DFT results

Formula, Space group, Case, Functional, Strain normal to the plane (at 10.9% shear strain) [%], Strain normal to the plane (at 11.4% shear strain) [%], Strain normal to the plane (at 12.2% shear strain) [%], Strain normal to the plane (at 14% shear strain) [%], Strain normal to the plane (at 17.5% shear strain) [%]
C (carbon), "P6_3/mmc, No. 194", "graphite-type, shear plane (0001), shear direction [2-1-10], all other σij = 0", r2SCAN+rVV10, 0.6, 0.6, 0.6, 0.7, 0.9